Computed values

uncovered (111) face of iridium, band of the Si-H stretch of SiH bonded to three Ir (one mode per cell) at the reacting site after the step SiH2Cl* → SiH2* + Cl* (earlier: SiH2Cl2 dissociates at its bond to Cl), 1.0 nm² surface cell
functional: r2SCAN+rVV10
remark: not checked against measurements; one H had left the Si atom beforehand, which the equation doesn't show; the product may have lower forms
infrared intensity (per cell, field normal to the surface): 25 km/mol

Si [Fd-3m], interstitial Zn at the perfect screw dislocation, Burgers vector 1/2⟨110⟩, line along ⟨110⟩, core structure: glide set, reconstructed with a double period, one defect per 15.4 Å of line
functional: HSE06 on r2SCAN geometries
remark: the same calculation in r2SCAN missed its lab check; the clean core has a lower form, which was corrected for
binding energy to the dislocation (positive if they attract, Fermi level at mid-gap, charge 0 at the core and +1 in the bulk): 1.42 eV
binding energy to the dislocation (positive if they attract, charge +2): 0.97 eV
binding energy to the dislocation (positive if they attract, charge +1): 1.14 eV
binding energy to the dislocation (positive if they attract, charge 0): 1.59 eV

Ge(111), with one H on each top Ge atom, etch step (*Ge)GeHF2 + HCl(g) → *GeH + GeHClF2(g) (HCl breaking the last Ge-Ge back bond), 1.25 nm² cell
functional: r2SCAN+rVV10
Ge-Cl distance at the transition state (a bond that the reaction forms): 2.60 Å
Ge-H distance at the transition state (a bond that the reaction forms): 1.88 Å
Cl-H distance at the transition state (a bond that the reaction breaks): 1.79 Å
Ge-Ge distance at the transition state (a bond that the reaction breaks): 2.77 Å
lower bound on the transition state's imaginary frequency: 784 cm-1

aqueous [Cd(C6H5O7)(OH)(H2O)2]²⁻, octahedral, singlet, ligand bound by 1 alcohol OH and 2 carboxyl O, protonated at coordinated alcohol O; ligand, in any protonation state: citrate
functional: ωB97M-V/SMD//B3LYP-D4 with 12 explicit outer waters
total intrinsic atomic orbital charge on the outer waters: -0.60 e